Crystal, Symmetry, System, Method, Remark, Result, experiment
ZnAg2ScF7, "Imm2, No. 44", "Cd at the Zn position (Cd_Zn), substitution level 1/4", r²SCAN, -, calculated max. energy gap near E_F 2.308 eV; calculated HOMO-LUMO energy gap ΔE_HL 2.308 eV, -
Ge3N4, P31c, "Be substituting for Ge (site 2 of 2), 1 in 12", HSE06, "doubtful: the moment doesn't fit the electron count, so bands are partly filled on this k-mesh", calculated max. energy gap near E_F 2.457 eV; calculated HOMO-LUMO energy gap ΔE_HL 0.000 eV; total spin magnetic moment of the cell 1 μB; largest local magnetic moment (spin contribution) 0.565 μB, -
Au3Rb2CsAs2, "R-3m, No. 166", "Ag at the Au position (Ag_Au), substitution level 1/12", r²SCAN, -, calculated max. energy gap near E_F 1.440 eV; calculated HOMO-LUMO energy gap ΔE_HL 1.440 eV, -
InNH5OF4, "P-1, No. 2", -, evGW0@r²SCAN, -, calculated max. energy gap near E_F 9.098 eV; calculated HOMO-LUMO energy gap ΔE_HL 9.098 eV, -
wurtzite MgTe, "P63mc, No. 186", "Ir at the Mg position (Ir_Mg), x_Ir = 2.78%", HSE06, -, calculated max. energy gap near E_F 1.696 eV; calculated HOMO-LUMO energy gap ΔE_HL 1.696 eV; total spin magnetic moment of the cell 3 μB; largest local magnetic moment (spin contribution) 1.691 μB, "undoped MgTe (β, wurtzite, P63mc): band gap 3.49 eV (direct)"
MgCdSTe, Pmm2, -, HSE06, -, calculated max. energy gap near E_F 1.909 eV; calculated HOMO-LUMO energy gap ΔE_HL 1.909 eV, -
MnNa2GeO4, "Pc, No. 7", "neutral Mn vacancy (V_Mn), 32-atom simulation cell", HSE06, doubtful, calculated max. energy gap near E_F 2.094 eV, -
IrFr3F6, "Fm-3m, No. 225", -, HSE06, -, calculated max. energy gap near E_F 3.996 eV; calculated HOMO-LUMO energy gap ΔE_HL 3.996 eV, -